Simulation summary

compound  symmetry  case  theory  longitudinal modulus M passed to AMSET [GPa]
LiZn2InTe4  I-42m  -  strained cells' stresses (r2SCAN+rVV10)  62
Cu2S  P43212  temperature: 600, bands: hse06, carriers: electrons, doping: 19  strained cells' stresses (r2SCAN)  146